formula; symmetry; system; theory; calculated band gap [eV]
Bi8Al7Cr(BO3)16; P1; -; HSE06; 3.88
AgTaP2O6(P2O7); P212121; start: HSE06; GW (G0W0@HSE06); 5.41
Ag24CrSb7O32; P1; -; r²SCAN; 0.36
CrCo4; I4/m; -; r²SCAN; 0.00